Computed values

Compound & Symmetry & Case & Theory & Surface formation energy [J m⁻²] \\
\hline
(100)-oriented In$_{5}$GaP$_{6}$ surface & C2 & 18.5 Å film & SevenNet-0 (machine-learned potential) & 0.54 \\